NbSi4C5 [P3m1, no. 156], neutral Li at an interstitial site (Li_i), 70-site supercell, all Δμ = 0 relative to the elemental phases by TPSS (remark: doubtful: it includes the strain energy of another functional's geometry) → defect formation energy 0.58 eV
La2Ir3Ga [R-3m, no. 166], neutral antisite La on the Ga sublattice (La_Ga), 24-site supercell, all Δμ = 0 relative to the elemental phases by PET-OMAD-S (machine-learned potential) → defect formation energy 1.86 eV
Pd14CuBi [Amm2, no. 38], neutral antisite Bi on the Pd sublattice (Bi_Pd) (site 7 of 7), 32-site supercell, all Δμ = 0 relative to the elemental phases by vdW-DF3-opt1 (remark: doubtful: it includes the strain energy of another functional's geometry) → defect formation energy -0.61 eV
In2AlTe4 [I-42m], neutral Al interstitial, 28-atom cell, from the pure elements by DFT-PBEsol → defect formation energy 1.27 eV
Cr2WMoC4 [Pmm2], neutral Mo-on-W antisite, 32-atom cell, from the pure elements by DFT-PBEsol → defect formation energy 0.00 eV
Ta8Nb5 [P-1], neutral Ta-on-Nb antisite (site 3 of 3), 26-atom cell, Ta-rich by DFT-HSE06 (remark: doubtful: it includes the strain energy of another functional's geometry) → defect formation energy 0.01 eV
Ti3In [Fm-3m, no. 225], neutral N at an interstitial site (N_i), in the titanium-rich limit, using a cell of 32 atoms by DFT-HSE06 (remark: doubtful: it includes the strain energy of another functional's geometry) → defect formation energy -2.40 eV
Pt2NiCu9 [Cmmm], neutral B interstitial, 24-atom cell, from the pure elements by DFT-HSE06 (remark: doubtful: it includes the strain energy of another functional's geometry) → defect formation energy 0.29 eV